compound  space group  case  lab value  method  remark  formation energy [eV atom⁻¹]
Hf₃SnO₈  Cmmm  -  -  MACE-MPA-0 (machine-learned potential)  -  -3.13
cubic perovskite BaZrO₃  -  initial symmetry R3m  formation enthalpy = -423.2 kcal/mol (298 K)  r²SCAN  doubtful: it includes the strain energy of another functional's geometry  -3.60